Simulation summary

With r2SCAN+rVV10//rev-vdW-DF2, we obtain for the reaction Rh(C2H4)* → Rh* + C2H4* on Si-terminated MnP-type RhSi(011) (axes b < a < c) (remark: the same calculation in rev-vdW-DF2 missed its lab check) an E_TS − E_IS, with the adsorbed reactant as initial state of 1.33 eV.